Computed values

4H-SiC, complex of a H interstitial and the C self-interstitial, M_tot = 1 μ_B at q = 0, M_tot = 0 μ_B at q = -1, metastable state at q = -1
functional: r²SCAN
remark: such values missed their lab check
relaxation energy (charge 0, from the geometry of charge -1): 0.32 eV
Huang Rhys factor (charge 0, from the geometry of charge -1): 3.7
effective phonon energy (charge 0, along the 0/-1 configuration coordinate): 76 meV
relaxation energy (charge -1, from the geometry of charge 0): 0.29 eV
Huang Rhys factor (charge -1, from the geometry of charge 0): 3.5
effective phonon energy (charge -1, along the 0/-1 configuration coordinate): 74 meV

lone Sb adatom on TiN(111) with a complete NH adlayer where the next N atoms would sit
functional: rev-vdW-DF2
remark: not checked against measurements; it has partly or wholly broken a bond of the surface; an idealized termination
adsorption energy from the free atom (negative if bound): -1.546 eV

amorphous indium zinc oxide with an atomic In:Zn ratio of 1:3, O atom (bonded to 3 Zn at 1.85 to 1.89 Å), no defects, quench #6
functional: r2SCAN with semicore states
remark: such values missed their lab check; a learned potential made the glass
quadrupole coupling C_Q of ¹⁷O: 4.62 MHz

rock-salt ZrN [Fm-3m], Ti on Zr's site
functional: GGA-PBEsol
remark: not checked against measurements
change in formation energy at a hydrostatic volume change of -1.5%: -113 meV
change in formation energy at a hydrostatic volume change of +1.5%: 106 meV
change in formation energy at -2% biaxial strain in the (001) plane: -273 meV
change in formation energy at +2% biaxial strain in the (001) plane: 202 meV
change in formation energy at -1% strain under uniaxial stress along [100]: -54 meV
change in formation energy at +1% strain under uniaxial stress along [100]: 45 meV